DFT results

monoclinic Cu2GaAlSe4 [Pc]; r²SCAN; volumetric mass density 5.16 g/cm3; energy relative to competing phases 1 meV atom⁻¹; E_coh 3.70 eV/atom
triclinic Na2WTcO6 [P-1]; r²SCAN+U; volumetric mass density 6.24 g/cm3
hexagonal LuCoGaH2 [P-6m2]; r²SCAN+rVV10; volumetric mass density 9.04 g/cm3; energy relative to competing phases 143 meV atom⁻¹; E_coh 3.88 eV/atom; Fermi-level density of states 0.36 per eV per atom
monoclinic Na5GaGe2 [P21/m]; r²SCAN; volumetric mass density 2.60 g/cm3; energy relative to competing phases -33 meV atom⁻¹; E_coh 2.19 eV/atom
trigonal CdTcBr6 [P312]; r²SCAN+rVV10; volumetric mass density 4.81 g/cm3; energy relative to competing phases -4 meV atom⁻¹; E_coh 2.86 eV/atom
cubic TaFe2 [Fd-3m]; r²SCAN; volumetric mass density 12.07 g/cm3; energy relative to competing phases -6 meV atom⁻¹; E_coh 5.84 eV/atom; Fermi-level density of states 1.00 per eV per atom
tetragonal Y2InGa2 [P4/mbm]; r²SCAN; volumetric mass density 6.27 g/cm3; energy relative to competing phases -29 meV atom⁻¹; E_coh 4.01 eV/atom; Fermi-level density of states 0.58 per eV per atom
tetragonal LaOs2As2 [I4/mmm]; r²SCAN; volumetric mass density 11.47 g/cm3; energy relative to competing phases 304 meV atom⁻¹; E_coh 5.70 eV/atom; Fermi-level density of states 0.50 per eV per atom